[DFT (PBEsol)] tetragonal C₂NbTa(110) surface in P4/mmm, d_slab = 6.7 Å: WF = 3.56 eV